Formula & Symmetry & Case & Functional & Isotropic HFCC for ¹³C [MHz] & Dipolar part of the ¹³C hyperfine interaction, (A∥ − A$_{iso}$)/2 [MHz] & Local spin population from Voronoi analysis [electrons] \\
\hline
4H-SiC & P63mc & interstitial Fe, 4H polytype, charge -1, spin 1/2, about C1 symmetry, nucleus: C with 4 Si at 1.78 to 1.94 Å and 1 Fe at 2.02 Å, 2.02 Å from the atom with the most spin & DD-PBE0 on HSE06 geometries & -7.49 & 2.16 & 0.000 \\
cubic diamond (C) & - & NV center, charge -1, spin 1, about C3v symmetry, nucleus: C with 4 C at 1.49 to 1.55 Å, 1.49 Å from the atom with the most spin, mean of 3 alike & DD-PBE0 on HSE06 geometries & -9.35 & 0.66 & -0.006 \\